DFT results

β-ZrF4(-111), reaction Zr* + CO(g) → Zr(CO)* at a top Zr atom (originally bonded to 6 F), 1.80 nm² cell by ωB97M-V//r2SCAN+rVV10 (remark: not checked against measurements) => reaction energy of the ligand's uptake -0.21 eV
fluorinated (-111) facet of m-HfO₂ carrying 18.3 F per square nanometre, reaction Hf* + F* + Hhfac(g) → Hf(hfac)* + HF(g) at a top Hf atom (originally bonded to already come out onto the surface, 6.3 Å from its site, and has 6 F), in a rebuilt form of the surface, 1.31 nm² cell by rev-vdW-DF2//r2SCAN+rVV10 (remark: not checked against measurements; the surface has many rebuilt forms, and lower ones may exist; the surface is metastable, as it has a lower form) => reaction energy of the ligand's uptake -0.07 eV
α-AlF3(11-20), reaction Al(hfac)2* + F* + Hhfac(g) → Al(hfac)3* + HF(g) at a top Al atom (originally bonded to 5 F), 1.39 nm² cell by RPBE//r2SCAN+rVV10 (remark: not checked against measurements; a state may be metastable) => reaction energy of the ligand's uptake 3.22 eV
HfF₄(100), reaction HfBr3* + F* + SiBr4(g) → HfBr4* + SiFBr3(g) at a top Hf atom (originally bonded to 6 F), 1.52 nm² cell by r2SCAN+rVV10 (remark: not checked against measurements; a state may be metastable) => reaction energy of the ligand's uptake 0.59 eV
amorphous GaF₃, reaction Ga(CH3)2* + F* + CH4(g) → Ga(CH3)3* + HF(g) at a top Ga atom (originally bonded to 5 F), 1.39 nm² cell by r2SCAN+rVV10 (remark: not checked against measurements; a state may be metastable; one site of one small amorphous model) => reaction energy of the ligand's uptake 1.79 eV
α-Al₂O₃(0001) slab with a fluorinated surface holding 10.2 F per nm², reaction AlI2* + F* + HI(g) → AlI3* + HF(g) at a top Al atom (originally bonded to 3 F and 3 O), in a rebuilt form of the surface, 1.37 nm² cell by RPBE//r2SCAN+rVV10 (remark: not checked against measurements; a state may be metastable; the starting site has a lower form; the surface has many rebuilt forms, and lower ones may exist) => reaction energy of the ligand's uptake 1.52 eV
fluorinated anatase TiO₂(101) at 10.3 F/nm², reaction Ti(hfac)3* + F* + Hhfac(g) → Ti(hfac)4* + HF(g) at a top Ti atom (originally bonded to 4 O and 2 F), 1.16 nm² cell by HSE06-D3(BJ)//r2SCAN+rVV10 (remark: not checked against measurements; a state may be metastable; crowded by its periodic images) => reaction energy of the ligand's uptake 0.89 eV
clean Cr₂O₃(01-12) surface, reaction Cr(acac)2* + Hacac(g) → Cr(acac)3* + H* (on O) at a top Cr atom (originally bonded to 5 O), 1.32 nm² cell by HSE06-D3(BJ)//r2SCAN+rVV10 (remark: not checked against measurements; a state may be metastable; crowded by its periodic images) => reaction energy of the ligand's uptake -1.19 eV
clean (010)-oriented β-Ga₂O₃ slab, reaction Ga* + CH3OH(g) → Ga(OCH3)* + H* (on O) at a top Ga atom (originally bonded to 3 O), 1.37 nm² cell by RPBE//r2SCAN+rVV10 (remark: not checked against measurements; the surface is metastable, as it has a lower form) => reaction energy of the ligand's uptake -1.85 eV
amorphous HfF4, reaction Hf* + F* + HCl(g) → HfCl* + HF(g) at a top Hf atom (originally bonded to 6 F), 1.39 nm² cell by ωB97M-V//r2SCAN+rVV10 (remark: not checked against measurements; one site of one small amorphous model) => reaction energy of the ligand's uptake 0.17 eV
NiCl₂(10-14), reaction Ni* + Cl* + CH4(g) → Ni(CH3)* + HCl(g) at a top Ni atom (originally bonded to 5 Cl), 1.44 nm² cell by r2SCAN+rVV10 (remark: not checked against measurements; another spin state is close in energy) => reaction energy of the ligand's uptake 2.54 eV
SnF₄(001), reaction Sn* + F* + CH3OH(g) → Sn(OCH3)* + HF(g) at a top Sn atom (originally bonded to 6 F), 1.65 nm² cell by RPBE//r2SCAN+rVV10 (remark: not checked against measurements) => reaction energy of the ligand's uptake 0.27 eV
amorphous AlOF, reaction AlI* + F* + SiI4(g) → AlI2* + SiFI3(g) at a top Al atom (originally bonded to 4 F and 2 O), in a rebuilt form of the surface, 1.39 nm² cell by HSE06-D3(BJ)//r2SCAN+rVV10 (remark: not checked against measurements; a state may be metastable; one site of one small amorphous model) => reaction energy of the ligand's uptake 0.08 eV
MgF₂(110), reaction Mg* + DME(g) → Mg(DME)* (DME = 1,2-dimethoxyethane) at a top Mg atom (originally bonded to 5 F), 1.58 nm² cell by ωB97M-V//r2SCAN+rVV10 (remark: not checked against measurements) => reaction energy of the ligand's uptake -2.14 eV
amorphous SiO2 with 4.1 F per nm², reaction Si* + F* + Hacac(g) → Si(acac)* + HF(g) at a top Si atom (originally bonded to 3 O and 1 F), 1.45 nm² cell by rev-vdW-DF2//r2SCAN+rVV10 (remark: not checked against measurements; a state may be metastable; one patch of a glass that a learned potential made) => reaction energy of the ligand's uptake 0.55 eV
fluorinated wurtzite ZnO(10-10), with 11.9 F per nm², reaction Zn* + F* + C2H6(g) → Zn(C2H5)* + HF(g) at a top Zn atom (originally bonded to 4 F and 1 O), 1.34 nm² cell by RPBE//r2SCAN+rVV10 (remark: not checked against measurements; the surface is metastable, as it has a lower form) => reaction energy of the ligand's uptake 1.75 eV
InF₃(01-12), reaction In(CH3)2* + F* + CH4(g) → In(CH3)3* + HF(g) at a top In atom (originally bonded to 6 F), 1.17 nm² cell by RPBE//r2SCAN+rVV10 (remark: not checked against measurements; a state may be metastable) => reaction energy of the ligand's uptake 1.80 eV
adatom on Co(0001), reaction Co(PF3)* + PF3(g) → Co(PF3)2* at the added Co atom (originally bonded to 3 Co), 1.31 nm² cell by rev-vdW-DF2//r2SCAN+rVV10 (remark: not checked against measurements; a state may be metastable) => reaction energy of the ligand's uptake -1.32 eV
YF₃(010), reaction Y* + F* + Sn(acac)2(g) → Y(acac)* + SnF(acac)(g) at a top Y atom (originally bonded to 8 F), 1.66 nm² cell by HSE06-D3(BJ)//r2SCAN+rVV10 (remark: not checked against measurements) => reaction energy of the ligand's uptake -0.39 eV
fluorinated (-111) facet of m-HfO₂ carrying 18.3 F per square nanometre, reaction HfCl2* + F* + HCl(g) → HfCl3* + HF(g) at a top Hf atom (originally bonded to already come out onto the surface, 6.3 Å from its site, and has 6 F), in a rebuilt form of the surface, 1.31 nm² cell by r2SCAN+rVV10 (remark: not checked against measurements; the surface has many rebuilt forms, and lower ones may exist; the surface is metastable, as it has a lower form) => reaction energy of the ligand's uptake 0.26 eV
fivefold site of ScF₃(100), reaction Sc(OCH3)2* + F* + CH3OH(g) → Sc(OCH3)3* + HF(g) at a top Sc atom (originally bonded to 5 F), 1.62 nm² cell by HSE06-D3(BJ)//r2SCAN+rVV10 (remark: not checked against measurements; a state may be metastable) => reaction energy of the ligand's uptake 0.92 eV
fluorinated (-111) facet of m-ZrO₂ carrying 18.0 F per square nanometre, reaction Zr* + PMe3(g) → Zr(PMe3)* at a top Zr atom (originally bonded to already come out onto the surface, 6.4 Å from its site, and has 6 F), in a rebuilt form of the surface, 1.33 nm² cell by RPBE//r2SCAN+rVV10 (remark: not checked against measurements; a state may be metastable; the surface has many rebuilt forms, and lower ones may exist; the surface is metastable, as it has a lower form) => reaction energy of the ligand's uptake 0.33 eV